TiNiRhAu (Pmmm) by r²SCAN → absorption of a small sphere in water (400 to 700 nm) 7.0 μm²/μm³, absorption of a small sphere in water (700 to 1350 nm) 1.8 μm²/μm³
Ba2MgAu4Ge3 (P-4m2, tetragonal) by r²SCAN → permittivity at 633 nm (ε1) 2.2, permittivity at 633 nm (ε2) 18
SrPdGa2Si (Imm2, orthorhombic) by r²SCAN → bulk modulus 81 GPa
LaNiRhGaP (P4/nmm, tetragonal) by r²SCAN → states at the Fermi level per eV per atom of its element (La 5d) 0.74, states at the Fermi level per eV per atom of its element (La 4f) 0.12, states at the Fermi level per eV per atom of its element (Ni 3d) 1.04, states at the Fermi level per eV per atom of its element (Rh 4d) 0.61, states at the Fermi level per eV per atom of its element (Ga 4s) 0.074, states at the Fermi level per eV per atom of its element (Ga 4p) 0.55
K2YbMgP2 (P-4m2) by r2SCAN+rVV10 → calculated least direct gap 0.46 eV, calculated band gap with spin-orbit coupling 0.16 eV
K3TaPo4 (I-43m, cubic) by HSE06 → calculated band gap 1.54 eV
YIr (Pnma, orthorhombic) by r²SCAN → mean interband ε2 from 800 to 2500 nm 41
Li2BaMnV2O8 (P-3, trigonal) by r2SCAN+U → mean spins with what they induce (Mn) 5 μB